Calculated properties

[HSE06 ΔSCF] a-HfO2/a-InGa3Zn2O8 stack, O atom (bonded to 1 Sn at 1.92 Å, 1 Ga at 1.92 Å and 1 In at 2.07 Å; bonded to the added Sn; 2.3 Å into the amorphous InGa3Zn2O8 from the interface) at Sn on Ga's site with added H (charge +2; 2.3 Å into the amorphous InGa3Zn2O8 from the interface) in a stack (remark: atoms' shifts narrowly missed their lab check; one small model of the interface; includes a wider rearrangement of the stack; atoms move off their sites): O 1s core-level shift (CLS) referenced to the same atom in the defect-free cell = 0.45 eV